Simulation summary

## h-BN, Rh_B
HSE06 results
maximum stable charge state, q_max: 1 e

## monoclinic GaAl₇N₈ (No. 8), W_Al, ordered alloy, Wyckoff position 4b, coordinated by 4 N at an average distance of 1.89 Å
r2SCAN with HSE06 band edges results
maximum stable charge state, q_max: 3 e

## 2H-MoS₂, Ga_Mo
r2SCAN+rVV10 with HSE06 band edges results
remark: this method missed its lab check
maximum stable charge state, q_max: 0.00 e

## 3C-SiC (No. 216), Fe_C
r2SCAN with HSE06 band edges results
remark: a further charge may be stable; this method missed its lab check
maximum stable charge state, q_max: 3 e
lowest stable charge state: 0.00 e

## tetragonal BaTiO₃, Pᵢ
HSE06 results
remark: the perfect host is probably unstable at 0 K; a lower state may be missing; a further charge may be stable; this method missed its lab check
maximum stable charge state, q_max: 5 e

## copper atom replacing gallium in a free-standing GaS monolayer
dielectric-dependent range-separated hybrid r2SCAN results
highest thermodynamically stable charge state: 1 e
most negative stable charge state: -2 e

## wurtzite BeO, Mo_Be
HSE06 results
remark: a charge may not be stable; a further charge may be stable; the carriers may be the host's own
maximum stable charge state, q_max: 4 e

## triclinic Ge₄Se₃S (No. 2), C_Se, chemically ordered alloy, 2i site, 3 Ge neighbors, mean bond length 2.57 Å
HSE06 results
remark: a further charge may be stable
maximum stable charge state, q_max: 0.00 e
lowest stable charge state: -2 e

## wurtzite GaN, Ta_Ga
DD-RSH-CAM results
remark: a further charge may be stable
maximum stable charge state, q_max: 2 e
lowest stable charge state: 0.00 e

## cubic perovskite SrTiO₃, Hᵢ
r2SCAN with HSE06 band edges results
remark: a lower state may be missing
maximum stable charge state, q_max: 1 e
lowest stable charge state: 0.00 e

## zinc-blende InP, K_In
HSE06 results
remark: a further charge may be stable
maximum stable charge state, q_max: 0.00 e
lowest stable charge state: -2 e

## rutile GeO₂ (No. 136), Al_Ge
r2SCAN with HSE06 band edges results
remark: a further charge may be stable; this method missed its lab check
maximum stable charge state, q_max: 0.00 e
lowest stable charge state: -1 e

## monoclinic Al₇BN₈ (No. 8), C_N, ordered alloy, 2a site coordinated by 1 B and 3 Al at an average distance of 1.83 Å
r2SCAN with HSE06 band edges results
remark: a further charge may be stable; this method missed its lab check
maximum stable charge state, q_max: 3 e
lowest stable charge state: -1 e

## diamond-cubic Ge (Fd-3m), Mo on Ge's site
DD-RSH-CAM results
remark: a charge may not be stable; a further charge may be stable; this method missed its lab check
maximum stable charge state, q_max: 0.00 e
lowest stable charge state: -1 e

## substitutional Au on the Se site in freestanding 1T-PtSe₂ monolayer
dielectric-dependent range-separated hybrid r2SCAN results
highest thermodynamically stable charge state: 1 e
most negative stable charge state: -1 e

## MgAl₂O₄ spinel, Bᵢ
DD-RSH-CAM results
remark: a lower state may be missing; a further charge may be stable; this method missed its lab check
maximum stable charge state, q_max: 3 e
lowest stable charge state: -3 e

## zinc-blende ZnSe (No. 216), N_Se
r2SCAN with HSE06 band edges results
remark: this method missed its lab check
maximum stable charge state, q_max: 0.00 e
lowest stable charge state: -1 e

## cubic In₄AsP₃ (No. 215), Clᵢ, ordered alloy
DD-RSH-CAM results
remark: a lower state may be missing; this method missed its lab check
maximum stable charge state, q_max: 1 e
lowest stable charge state: -1 e

## monoclinic As2Se3 (P21/c), In on As's site, on the 4e site with 3 Se neighbours at a mean 2.42 Å
r2SCAN+rVV10 with HSE06 band edges results
remark: a further charge may be stable
maximum stable charge state, q_max: 0.00 e

## polar orthorhombic ZrO₂, Nᵢ
DD-RSH-CAM results
remark: a lower state may be missing; a further charge may be stable; this method missed its lab check
maximum stable charge state, q_max: 3 e
lowest stable charge state: -3 e

## ferroelectric LiTaO3 (R3c), As on O's site
r2SCAN with HSE06 band edges results
remark: a further charge may be stable; this method missed its lab check
maximum stable charge state, q_max: 3 e
lowest stable charge state: -1 e

## beta-Ga₂O₃ (No. 12), Ca_Ga, at the 4i position with 6 O nearest neighbours at 2.00 Å on average
HSE06 results
remark: a lower state may be missing; the carriers may be the host's own; a charge may not be stable; a further charge may be stable; not checked against measurements
maximum stable charge state, q_max: 1 e

## α-quartz SiO₂ (No. 154), Pdᵢ
r2SCAN with HSE06 band edges results
remark: a lower state may be missing
maximum stable charge state, q_max: 2 e
lowest stable charge state: -2 e

## alpha-AlF₃, Liᵢ
DD-RSH-CAM results
remark: a lower state may be missing; a further charge may be stable; this method missed its lab check
maximum stable charge state, q_max: 1 e
lowest stable charge state: 0.00 e